Relaxed structures from a DFT study of C on Si's site near the interface of Al2O3 on 4H-SiC(0001)

They can include metastable forms and reference structures, such as a clean host or a free molecule. Learned potentials proposed many of the starting structures, and made any amorphous part.

A periodic cell (Al50C76H4O81Si74), relaxed in r2SCAN:
285
Lattice="11.0974 0 0 -0.4268 11.0892 0 0.2194 0.2714 24.2736" pbc="T T T"
C 4.207 4.249 0.012
C 8.164 0.858 0.112
C 10.346 3.182 0.207
C 7.312 3.846 0.183
C 0.396 8.343 0.158
C 5.544 9.664 0.198
C 0.034 0.183 0.293
C 5.183 1.542 0.322
C 2.169 2.389 0.35
C 1.37 5.383 0.297
C 8.668 9.029 0.289
C 9.515 6.072 0.404
C 2.554 10.609 0.377
C 6.62 6.859 0.5
Si 1.692 7.188 0.734
Si 6.476 0.316 0.81
Si 8.609 2.614 0.763
Si 5.611 3.302 0.804
Si 0.446 1.92 0.877
Si 2.639 4.104 0.927
Si 7.804 5.547 0.926
Si 6.935 8.558 0.881
Si 3.871 9.333 0.866
Si 0.839 10.014 0.918
Si 8.999 10.779 0.866
Si 3.485 1.189 0.995
Si 10.761 4.849 1.018
C 5.284 6.294 1.02
Si 9.9 7.799 0.974
C 4.889 6.302 2.58
C 1.827 7.069 2.648
C 6.493 0.366 2.724
C 8.63 2.595 2.705
C 5.633 3.344 2.718
C 3.905 9.238 2.723
C 3.494 1.137 2.83
C 0.514 1.882 2.769
C 2.658 4.098 2.783
C 10.773 4.821 2.848
C 7.808 5.527 2.804
C 9.92 7.786 2.826
C 6.952 8.564 2.775
C 0.923 10.002 2.79
C 9.047 10.751 2.763
Si 6.919 2.106 3.346
Si 3.144 5.841 3.282
Si 5.239 8.017 3.337
Si 1.777 0.639 3.416
Si 9.897 1.382 3.389
Si 3.95 2.871 3.411
Si 0.958 3.592 3.432
Si 9.053 4.301 3.424
Si 6.089 5.056 3.364
Si 0.118 6.557 3.405
Si 8.199 7.277 3.408
Si 2.212 8.766 3.387
Si 10.316 9.518 3.424
Si 7.349 10.26 3.412
Si 4.367 10.974 3.384
C 3.102 5.818 5.221
C 5.213 8.012 5.248
C 1.789 0.623 5.299
C 9.904 1.371 5.29
C 6.915 2.099 5.26
C 3.939 2.847 5.295
C 0.956 3.579 5.31
C 9.057 4.307 5.309
C 6.066 5.059 5.269
C 0.111 6.542 5.293
C 8.199 7.275 5.297
C 2.221 8.752 5.278
C 10.325 9.506 5.305
C 7.347 10.243 5.298
C 4.357 10.963 5.275
Si 6.489 0.375 5.906
Si 3.503 1.114 5.906
Si 0.515 1.854 5.925
Si 8.615 2.589 5.92
Si 5.649 3.338 5.907
Si 2.666 4.089 5.9
Si 10.767 4.809 5.924
Si 7.771 5.546 5.914
Si 4.793 6.293 5.894
Si 1.816 7.025 5.907
Si 9.909 7.771 5.915
Si 6.915 8.509 5.908
Si 3.934 9.238 5.905
Si 0.941 9.983 5.92
Si 9.047 10.736 5.925
C 6.477 0.364 7.791
C 3.5 1.106 7.791
C 0.516 1.84 7.808
C 8.605 2.58 7.809
C 5.645 3.332 7.798
C 2.655 4.073 7.796
C 10.756 4.799 7.809
C 7.771 5.544 7.798
C 4.782 6.285 7.791
C 1.801 7.008 7.801
C 9.903 7.761 7.792
C 6.905 8.499 7.795
C 3.926 9.237 7.801
C 0.944 9.965 7.802
C 9.045 10.723 7.806
Si 0.09 0.105 8.433
Si 8.174 0.85 8.433
Si 5.208 1.603 8.417
Si 2.228 2.342 8.425
Si 10.318 3.063 8.426
Si 4.362 4.559 8.43
Si 1.365 5.285 8.447
Si 9.475 6.042 8.438
Si 6.491 6.769 8.44
Si 3.503 7.511 8.441
Si 0.511 8.235 8.435
Si 8.613 8.988 8.428
Si 5.633 9.728 8.448
Si 2.644 10.472 8.438
Si 7.344 3.835 8.452
C 8.152 0.833 10.33
C 5.201 1.603 10.291
C 2.228 2.335 10.337
C 10.301 3.036 10.306
C 4.355 4.543 10.333
C 9.481 6.044 10.315
C 6.489 6.757 10.324
C 3.485 7.503 10.344
C 0.506 8.214 10.329
C 8.601 8.984 10.306
C 2.636 10.473 10.342
C 10.759 11.169 10.321
C 7.346 3.841 10.375
C 1.351 5.256 10.361
C 5.622 9.719 10.357
Si 3.508 1.11 10.938
Si 0.507 1.817 10.898
Si 8.589 2.549 10.895
Si 5.642 3.315 10.928
Si 2.651 4.054 10.939
Si 4.79 6.278 10.943
Si 9.027 10.698 10.9
Si 6.438 0.358 10.973
Si 10.709 4.768 10.952
Si 7.801 5.589 11.025
Si 1.776 6.976 10.952
Si 9.88 7.765 10.95
Si 6.899 8.473 10.989
Si 3.916 9.229 10.953
Si 0.936 9.927 10.956
H 0.54 1.782 12.375
H 4.763 6.248 12.433
O 10.565 4.65 12.535
O 9.085 10.741 12.541
O 6.231 0.461 12.622
O 3.631 1.184 12.618
O 8.474 2.458 12.563
O 5.617 3.203 12.605
O 2.792 4.033 12.626
O 1.827 6.922 12.609
O 9.743 7.914 12.605
O 6.922 8.332 12.588
O 3.84 9.34 12.595
O 0.912 9.712 12.599
O 7.973 5.744 12.655
Al 4.032 2.881 13.546
Al 4.274 10.89 13.491
Al 8.086 7.415 13.551
Al 6.901 2.277 13.708
Al 9.36 4.024 13.666
Al 1.963 8.454 13.682
Al 10.12 9.416 13.688
Al 9.569 1.006 13.787
Al 2.542 5.344 13.973
O 10.336 2.568 14.186
O 10.454 11.069 14.454
O 7.96 0.981 14.619
O 5.08 1.837 14.623
O 7.712 3.712 14.576
O 8.662 8.882 14.63
O 2.693 10.063 14.605
O 2.839 7 14.737
O 0.426 8.714 14.74
O 3.914 4.306 14.756
O 2.019 1.572 14.947
Al 1.072 10.956 14.904
O 1.249 4.464 14.987
Al 0.711 2.708 15.125
O 9.734 5.16 15.05
O 7.611 6.776 15.236
O 5.125 10.43 15.151
Al 7.93 5.08 15.708
Al 6.669 11.138 15.794
Al 0.097 5.407 15.985
Al 3.784 9.528 16.055
Al 8.111 8.329 16.233
Al 4.689 1.254 16.255
Al 4.395 4.282 16.449
Al 2.787 7.075 16.5
O 0.901 6.821 16.6
Al 0.312 8.543 16.552
O 0.559 10.533 16.646
O 10.98 2.277 16.711
O 6.178 4.305 16.771
O 4.486 7.943 16.827
O 2.24 8.772 16.81
O 6.357 1.318 16.9
O 7.317 9.957 16.921
O 3.446 10.982 17.079
O 3.994 2.648 17.159
O 9.669 8.42 17.163
O 8.844 4.989 17.322
O 3.209 5.44 17.264
Al 0.245 0.793 17.597
O 0.307 4.63 17.641
Al 6.809 2.883 17.701
O 7.229 7.375 17.713
Al 10.01 3.487 17.783
Al 1.902 10.202 17.936
O 8.492 2.546 18.091
Al 5.576 7.731 18.212
Al 1.849 5.067 18.416
Al 8.552 6.381 18.377
O 1.851 0.851 18.459
Al 3.223 1.957 18.603
O 9.622 11.157 18.578
O 0.518 9.034 18.739
Al 7.058 10.267 18.7
Al 9.817 9.016 19.001
O 5.518 9.397 18.963
O 2.313 3.426 19.176
O 10.568 2.598 19.305
O 6.061 3.378 19.349
O 2.825 9.448 19.317
Al 9.121 1.404 19.426
O 9.697 7.186 19.445
O 4.537 0.99 19.516
O 7.308 0.771 19.566
O 1.724 6.409 19.609
O 5.214 6.473 19.564
O 8.104 9.245 19.626
O 7.994 5.463 19.772
Al 4.239 10.3 19.763
Al 6.339 5.059 19.964
Al 1.598 8.303 20.012
Al 0.948 2.844 20.177
Al 5.9 1.94 20.434
O 1.454 1.331 21.024
Al 9.256 6.313 20.982
O 10.074 9.6 20.984
Al 4.292 6.746 21.139
O 9.584 1.056 21.204
O 0.688 4.251 21.175
Al 1.592 5.905 21.423
Al 8.361 9.089 21.442
O 3.436 5.213 21.479
O 2.777 7.626 21.465
O 1.258 9.439 21.546
O 4.279 10.008 21.525
Al 10.721 11.251 21.483
O 4.378 2.338 21.588
O 11.012 6.982 21.66
O 7.191 2.306 21.776
O 6.34 5.017 21.759
O 8.024 7.328 21.82
O 7.135 10.333 21.949
O 9.239 4.716 21.996
O 5.44 7.797 22.031
Al 2.881 1.342 22.133
Al 8.226 0.907 22.378
Al 2.801 9.23 22.412
Al 3.92 3.859 22.516
Al 7.635 3.955 22.477
Al 10.967 8.634 22.478
Al 5.678 9.528 22.533
Al 10.854 4.292 22.706
Al 6.481 6.606 22.889
O 0.371 0.406 23.142
O 2.512 2.753 23.131
O 9.266 9.204 23.132
O 2.728 10.956 23.141
O 1.246 5.368 23.176
H 5.369 1.793 23.503
H 9.733 6.387 23.588
C 5.078 5.827 24.223
O 3.274 8.352 24.2

A periodic cell (Al50C76H4O81Si74, charge -1, net moment 1 μB), relaxed in r2SCAN:
285
Lattice="11.0974 0 0 -0.4268 11.0892 0 0.2194 0.2714 24.2736" pbc="T T T"
C 8.165 0.802 0.135
C 10.318 3.108 0.231
C 7.321 3.757 0.214
C 0.503 8.204 0.175
C 5.613 9.67 0.206
C 0.013 0.156 0.277
C 5.183 1.587 0.342
C 6.275 6.603 0.324
C 8.672 8.908 0.264
C 2.605 10.567 0.325
C 2.254 2.425 0.401
C 4.364 4.627 0.364
C 1.242 5.248 0.394
C 9.411 6.008 0.424
C 3.651 7.173 0.579
Si 3.912 9.115 0.713
Si 6.481 0.29 0.82
Si 8.606 2.524 0.786
Si 6.843 8.397 0.795
Si 0.873 9.948 0.807
Si 0.472 1.889 0.883
Si 5.633 3.328 0.898
Si 7.672 5.467 0.908
C 4.763 6.144 0.903
Si 1.756 6.972 0.873
Si 8.979 10.696 0.88
Si 3.508 1.134 1.003
Si 2.654 4.129 1.035
Si 9.938 7.708 0.967
Si 10.664 4.758 1.063
C 4.764 6.213 2.619
C 6.467 0.314 2.739
C 8.6 2.531 2.731
C 6.908 8.45 2.715
C 3.878 9.214 2.707
C 0.904 9.959 2.73
C 3.477 1.097 2.842
C 0.497 1.835 2.782
C 5.621 3.277 2.79
C 7.739 5.479 2.796
C 1.752 6.984 2.781
C 9.889 7.722 2.829
C 9.012 10.678 2.773
C 2.613 4.056 2.874
C 10.709 4.759 2.893
Si 5.173 7.964 3.302
Si 1.758 0.582 3.401
Si 9.872 1.317 3.389
Si 6.899 2.032 3.381
Si 3.918 2.814 3.448
Si 8.995 4.243 3.436
Si 6.032 5.006 3.386
Si 3.063 5.782 3.401
Si 8.162 7.218 3.395
Si 2.194 8.723 3.369
Si 10.303 9.459 3.4
Si 7.308 10.172 3.378
Si 4.335 10.908 3.379
Si 0.909 3.536 3.466
Si 0.059 6.495 3.455
C 5.175 7.952 5.24
C 1.761 0.569 5.297
C 9.874 1.314 5.295
C 6.888 2.039 5.289
C 3.907 2.794 5.328
C 0.915 3.526 5.342
C 9.008 4.254 5.324
C 6.023 5.014 5.289
C 3.06 5.763 5.3
C 0.063 6.484 5.333
C 8.165 7.221 5.293
C 2.188 8.706 5.281
C 10.305 9.45 5.295
C 7.31 10.171 5.281
C 4.328 10.914 5.284
Si 6.459 0.311 5.908
Si 3.475 1.056 5.913
Si 0.485 1.795 5.931
Si 8.585 2.531 5.931
Si 5.619 3.284 5.921
Si 2.627 4.03 5.934
Si 10.723 4.755 5.944
Si 7.734 5.5 5.922
Si 4.758 6.247 5.919
Si 1.772 6.984 5.928
Si 9.872 7.723 5.92
Si 6.877 8.449 5.901
Si 3.901 9.188 5.897
Si 0.914 9.931 5.916
Si 9.016 10.674 5.909
C 6.453 0.307 7.798
C 3.474 1.055 7.801
C 0.49 1.788 7.816
C 8.582 2.53 7.821
C 5.621 3.283 7.81
C 2.626 4.019 7.822
C 10.725 4.748 7.826
C 7.742 5.499 7.808
C 4.757 6.238 7.812
C 1.769 6.964 7.819
C 9.871 7.718 7.799
C 6.875 8.447 7.798
C 3.899 9.185 7.803
C 0.918 9.918 7.804
C 9.015 10.67 7.799
Si 8.149 0.798 8.436
Si 5.185 1.551 8.421
Si 2.202 2.287 8.438
Si 10.294 3.013 8.436
Si 4.338 4.51 8.44
Si 9.448 5.998 8.443
Si 3.474 7.464 8.448
Si 0.482 8.192 8.439
Si 8.583 8.943 8.431
Si 2.621 10.422 8.438
Si 10.732 11.144 8.428
Si 7.322 3.788 8.458
Si 1.337 5.237 8.455
Si 6.466 6.723 8.453
Si 5.603 9.673 8.453
C 8.13 0.787 10.335
C 5.184 1.558 10.294
C 2.207 2.287 10.348
C 10.283 2.993 10.316
C 4.338 4.497 10.339
C 9.464 6.006 10.315
C 6.471 6.714 10.339
C 3.464 7.455 10.349
C 0.489 8.175 10.332
C 8.58 8.944 10.311
C 2.62 10.429 10.345
C 10.737 11.125 10.314
C 7.331 3.801 10.378
C 1.333 5.212 10.363
C 5.594 9.665 10.367
Si 3.494 1.067 10.946
Si 0.485 1.769 10.901
Si 8.569 2.507 10.897
Si 5.629 3.271 10.928
Si 2.631 4.008 10.941
Si 4.77 6.231 10.948
Si 0.918 9.891 10.944
Si 9.009 10.659 10.905
Si 6.415 0.305 10.978
Si 10.693 4.731 10.95
Si 7.79 5.55 11.032
Si 1.755 6.931 10.953
Si 9.867 7.727 10.95
Si 6.883 8.431 11
Si 3.886 9.177 10.959
H 0.516 1.723 12.377
H 4.737 6.204 12.439
O 10.57 4.644 12.535
O 9.095 10.724 12.542
O 6.2 0.378 12.617
O 3.628 1.147 12.624
O 8.464 2.429 12.56
O 5.612 3.172 12.602
O 2.777 4 12.622
O 1.823 6.883 12.609
O 9.765 7.89 12.602
O 6.926 8.301 12.599
O 3.767 9.273 12.614
O 0.911 9.698 12.589
O 7.99 5.717 12.657
Al 4.264 10.857 13.506
Al 4.015 2.863 13.556
Al 8.116 7.407 13.556
Al 2.043 8.47 13.648
Al 6.911 2.31 13.728
Al 9.368 4.049 13.677
Al 10.177 9.415 13.676
Al 9.582 1.013 13.77
Al 2.561 5.37 13.932
O 10.344 2.58 14.171
O 10.485 11.085 14.438
O 7.97 1.001 14.598
O 5.101 1.858 14.627
O 7.735 3.731 14.563
O 8.729 8.871 14.61
O 2.749 10.116 14.627
O 3.941 4.335 14.717
O 2.887 7.036 14.689
O 0.509 8.762 14.743
O 2.048 1.613 14.892
Al 1.104 10.985 14.885
O 1.27 4.497 14.951
Al 0.73 2.741 15.089
O 9.755 5.165 15.072
O 7.646 6.779 15.217
O 5.166 10.449 15.154
Al 7.918 5.088 15.726
Al 6.702 11.171 15.791
Al 0.136 5.446 15.96
Al 3.855 9.555 16.074
Al 8.199 8.362 16.228
Al 4.731 1.305 16.268
Al 4.446 4.324 16.407
Al 2.862 7.101 16.444
O 0.97 6.854 16.569
Al 0.379 8.58 16.555
O 0.636 10.593 16.638
O 11.03 2.315 16.683
O 6.23 4.302 16.705
O 4.549 7.955 16.727
O 6.393 1.359 16.893
O 2.317 8.801 16.858
O 7.421 10.011 16.871
O 3.994 2.705 17.116
O 9.761 8.494 17.143
O 3.527 11.015 17.126
O 3.23 5.46 17.187
O 8.826 4.98 17.345
Al 0.277 0.844 17.588
O 0.327 4.669 17.605
O 7.345 7.452 17.644
Al 6.874 2.922 17.709
Al 10.041 3.51 17.763
Al 1.941 10.294 17.927
O 8.554 2.532 18.055
Al 5.65 7.71 18.125
Al 1.892 5.082 18.346
Al 8.536 6.374 18.396
O 1.881 0.926 18.463
O 9.674 11.17 18.538
Al 3.232 2.073 18.589
Al 7.131 10.279 18.648
O 0.604 9.016 18.704
O 5.552 9.455 18.777
Al 9.879 9.007 19.021
O 2.331 3.511 19.174
O 5.346 6.386 19.209
O 10.617 2.629 19.283
O 6.166 3.446 19.338
Al 9.17 1.394 19.411
O 9.761 7.157 19.389
O 2.852 9.63 19.359
O 7.345 0.777 19.52
O 4.558 1.21 19.486
Al 4.361 10.497 19.529
O 1.783 6.361 19.577
O 8.131 9.239 19.593
Al 1.82 8.163 19.696
O 8.008 5.506 19.839
Al 6.301 5.162 19.946
Al 0.967 2.92 20.189
Al 5.942 2.061 20.456
Al 9.339 6.315 20.948
O 10.111 9.549 20.912
O 9.649 1.011 21.141
O 1.572 1.528 21.12
O 0.68 4.314 21.194
O 2.488 7.986 21.348
O 4.444 10.413 21.283
Al 8.412 9.17 21.41
Al 1.508 5.974 21.467
Al 10.867 11.233 21.543
O 4.497 2.745 21.604
O 11.015 6.99 21.644
O 7.263 2.315 21.774
O 6.318 5.077 21.83
O 8.135 7.386 21.775
O 3.355 5.676 21.943
O 5.498 7.849 21.943
O 1.071 9.977 21.852
O 9.236 4.731 22.024
Al 2.792 9.852 21.98
O 7.162 10.338 21.965
Al 3.041 1.744 22.144
Al 8.324 0.885 22.379
Al 3.831 7.361 22.361
Al 7.643 3.951 22.505
Al -0.046 8.636 22.478
Al 5.555 9.648 22.516
Al 6.695 6.755 22.594
Al 4.146 4.267 22.713
Al 10.833 4.255 22.745
O 9.347 9.184 23.117
O 2.854 11.344 23.091
O 11.08 0.677 23.172
O 2.704 3.077 23.229
O 3.751 8.991 23.154
O 1.096 5.394 23.253
H 5.386 1.84 23.522
H 9.694 6.313 23.611

A periodic cell (Al50C76H4O81Si74, charge +1, net moment 1 μB), relaxed in r2SCAN:
285
Lattice="11.0974 0 0 -0.4268 11.0892 0 0.2194 0.2714 24.2736" pbc="T T T"
C 4.208 4.207 0.012
C 8.155 0.84 0.112
C 10.339 3.166 0.199
C 7.308 3.817 0.193
C 4.702 5.517 0.176
C 0.385 8.328 0.158
C 5.531 9.64 0.193
C 0.021 0.161 0.289
C 5.174 1.516 0.318
C 2.158 2.367 0.348
C 1.362 5.37 0.293
C 8.643 8.998 0.277
C 9.493 6.055 0.399
C 6.553 6.779 0.429
C 2.545 10.595 0.374
Si 1.683 7.177 0.739
Si 6.471 0.294 0.812
Si 8.608 2.587 0.772
Si 5.625 3.254 0.821
Si 0.431 1.898 0.88
Si 2.603 4.078 0.934
Si 7.791 5.504 0.933
Si 6.905 8.511 0.855
Si 3.857 9.32 0.873
Si 0.83 9.998 0.921
Si 8.985 10.754 0.864
Si 3.476 1.169 0.999
Si 10.747 4.833 1.017
Si 9.89 7.783 0.972
C 5.25 6.28 1.109
C 4.891 6.313 2.636
C 1.823 7.059 2.649
C 6.486 0.349 2.721
C 8.626 2.58 2.706
C 5.627 3.333 2.72
C 6.945 8.532 2.749
C 3.899 9.228 2.727
C 3.488 1.126 2.83
C 0.509 1.87 2.768
C 2.659 4.091 2.779
C 10.767 4.809 2.844
C 7.799 5.517 2.801
C 9.914 7.773 2.822
C 0.918 9.99 2.789
C 9.042 10.736 2.757
Si 3.13 5.834 3.303
Si 1.77 0.626 3.42
Si 9.892 1.367 3.394
Si 6.917 2.087 3.353
Si 3.944 2.856 3.418
Si 0.951 3.58 3.435
Si 9.05 4.286 3.427
Si 6.09 5.041 3.388
Si 0.111 6.545 3.408
Si 8.197 7.264 3.412
Si 5.236 8.025 3.364
Si 2.205 8.757 3.394
Si 10.312 9.505 3.426
Si 7.346 10.239 3.401
Si 4.359 10.964 3.39
C 3.096 5.807 5.227
C 1.784 0.612 5.299
C 9.899 1.359 5.289
C 6.91 2.086 5.26
C 3.934 2.837 5.296
C 0.952 3.569 5.307
C 9.051 4.296 5.307
C 6.062 5.046 5.277
C 0.105 6.531 5.291
C 8.193 7.264 5.295
C 5.209 8.008 5.259
C 2.217 8.742 5.28
C 10.321 9.494 5.303
C 7.341 10.225 5.287
C 4.351 10.953 5.276
Si 6.485 0.361 5.908
Si 3.497 1.103 5.912
Si 0.51 1.843 5.929
Si 8.611 2.577 5.923
Si 5.644 3.324 5.915
Si 2.66 4.078 5.907
Si 10.762 4.799 5.927
Si 7.769 5.536 5.921
Si 4.788 6.284 5.903
Si 1.809 7.016 5.913
Si 9.904 7.761 5.918
Si 6.912 8.498 5.917
Si 3.927 9.231 5.915
Si 0.935 9.972 5.924
Si 9.042 10.723 5.925
C 6.473 0.352 7.79
C 3.496 1.097 7.792
C 0.511 1.831 7.807
C 8.601 2.57 7.809
C 5.641 3.321 7.799
C 2.65 4.063 7.797
C 10.752 4.79 7.809
C 7.767 5.535 7.8
C 4.778 6.275 7.793
C 1.796 6.998 7.802
C 9.899 7.752 7.792
C 6.902 8.489 7.799
C 3.92 9.228 7.805
C 0.939 9.956 7.803
C 9.039 10.713 7.803
Si 0.085 0.096 8.433
Si 8.169 0.84 8.437
Si 5.205 1.592 8.421
Si 2.223 2.332 8.43
Si 10.314 3.054 8.429
Si 4.358 4.549 8.433
Si 1.36 5.275 8.449
Si 9.472 6.033 8.441
Si 6.488 6.759 8.445
Si 3.497 7.501 8.444
Si 0.506 8.226 8.438
Si 8.609 8.98 8.432
Si 2.64 10.464 8.442
Si 7.341 3.826 8.456
Si 5.627 9.717 8.453
C 8.145 0.825 10.333
C 5.198 1.595 10.293
C 2.224 2.326 10.339
C 10.296 3.029 10.307
C 4.352 4.534 10.331
C 9.479 6.037 10.315
C 6.487 6.748 10.328
C 3.481 7.491 10.342
C 0.504 8.207 10.331
C 8.598 8.978 10.307
C 2.633 10.466 10.344
C 10.754 11.162 10.318
C 7.344 3.835 10.374
C 1.348 5.247 10.358
C 5.614 9.707 10.36
Si 3.506 1.104 10.944
Si 0.502 1.809 10.899
Si 8.584 2.542 10.898
Si 5.641 3.308 10.926
Si 2.648 4.046 10.939
Si 4.786 6.267 10.944
Si 9.023 10.693 10.901
Si 6.431 0.345 10.978
Si 10.707 4.761 10.952
Si 7.8 5.582 11.028
Si 1.773 6.964 10.952
Si 9.878 7.758 10.951
Si 6.895 8.465 10.992
Si 3.907 9.214 10.952
Si 0.932 9.922 10.951
H 0.534 1.771 12.376
H 4.757 6.239 12.435
O 10.57 4.654 12.535
O 9.087 10.744 12.54
O 6.214 0.432 12.622
O 3.632 1.18 12.626
O 8.469 2.46 12.566
O 5.618 3.204 12.602
O 2.791 4.032 12.623
O 1.832 6.908 12.611
O 9.746 7.914 12.605
O 6.92 8.326 12.591
O 3.808 9.313 12.6
O 0.911 9.716 12.594
O 7.981 5.739 12.659
Al 4.034 2.893 13.549
Al 8.094 7.422 13.549
Al 4.261 10.873 13.484
Al 6.898 2.302 13.724
Al 9.359 4.041 13.665
Al 1.988 8.466 13.665
Al 10.132 9.427 13.678
Al 9.57 1.02 13.78
Al 2.544 5.368 13.955
O 10.335 2.582 14.186
O 10.461 11.083 14.447
O 7.96 0.996 14.616
O 5.103 1.879 14.634
O 7.715 3.728 14.583
O 8.673 8.895 14.622
O 2.703 10.088 14.604
O 3.916 4.33 14.747
O 2.853 7.023 14.73
O 0.441 8.725 14.727
O 2.026 1.593 14.946
Al 1.078 10.977 14.892
O 1.255 4.483 14.979
Al 0.715 2.728 15.114
O 9.737 5.175 15.055
O 7.617 6.793 15.24
O 5.12 10.458 15.157
Al 7.935 5.098 15.708
Al 6.673 11.154 15.788
Al 0.107 5.425 15.974
Al 3.785 9.549 16.057
Al 4.7 1.266 16.248
Al 8.121 8.347 16.22
Al 4.4 4.298 16.437
Al 2.797 7.092 16.49
Al 0.325 8.559 16.527
O 0.912 6.836 16.599
O 0.568 10.549 16.638
O 10.985 2.298 16.708
O 6.179 4.326 16.778
O 4.494 7.965 16.828
O 2.246 8.789 16.807
O 6.364 1.329 16.911
O 7.322 9.972 16.915
O 9.682 8.448 17.149
O 3.451 11.002 17.091
O 4.007 2.664 17.154
O 8.839 5.001 17.329
O 3.22 5.46 17.261
Al 0.251 0.809 17.579
O 0.308 4.65 17.638
Al 6.812 2.905 17.695
O 7.244 7.397 17.719
Al 10.012 3.504 17.773
Al 1.904 10.218 17.932
O 8.492 2.563 18.09
Al 5.588 7.752 18.2
Al 1.855 5.086 18.4
Al 8.564 6.4 18.37
O 1.849 0.869 18.46
Al 3.226 1.969 18.585
O 9.629 11.179 18.573
O 0.528 9.061 18.741
Al 7.063 10.294 18.687
Al 9.829 9.048 18.962
O 5.534 9.411 18.968
O 2.324 3.444 19.168
O 10.563 2.624 19.309
O 2.834 9.457 19.311
Al 9.125 1.429 19.418
O 6.077 3.41 19.372
O 9.72 7.213 19.422
O 4.54 1.007 19.522
O 7.31 0.792 19.576
O 1.734 6.421 19.61
O 5.238 6.492 19.574
O 8.125 9.284 19.617
Al 4.245 10.315 19.748
O 8.018 5.496 19.791
Al 6.364 5.086 19.973
Al 1.606 8.318 19.999
Al 0.956 2.86 20.156
Al 5.907 1.952 20.425
O 1.451 1.35 21.023
Al 9.326 6.332 20.951
O 10.1 9.641 20.988
Al 4.299 6.751 21.124
O 9.574 1.082 21.209
O 0.694 4.262 21.168
Al 1.596 5.919 21.416
Al 8.396 9.17 21.414
O 3.457 5.218 21.486
O 2.792 7.62 21.47
O 1.277 9.428 21.543
O 4.283 9.995 21.513
Al 10.715 11.293 21.479
O 4.378 2.342 21.599
O 11.017 6.994 21.656
O 7.186 2.34 21.784
O 6.385 5.117 21.81
O 8.095 7.39 21.779
O 7.128 10.352 21.947
O 9.246 4.747 22.007
Al 2.878 1.33 22.128
O 5.446 7.777 22.068
Al 8.216 0.931 22.378
Al 2.809 9.223 22.408
Al 3.885 3.845 22.503
Al 7.652 3.97 22.492
Al -0.12 8.658 22.474
Al 5.67 9.547 22.527
Al 10.861 4.282 22.7
Al 6.707 6.728 22.732
O 0.391 0.392 23.14
O 2.505 2.743 23.134
O 9.264 9.217 23.126
O 2.741 10.947 23.139
O 1.246 5.363 23.17
H 5.362 1.778 23.499
H 9.735 6.371 23.584
O 3.27 8.335 24.208
